Computed values

| compound | symmetry | functional | result |
|---|---|---|---|
| NiCr2ZrO6 | Pc | r2SCAN+U | calculated smallest valence-to-conduction band separation at the same k-point 2.40 eV |
| manganese iron indium oxide MnFeIn2O6 | R3m | r2SCAN+U | total magnetic moment per atom 0.00 μB/atom |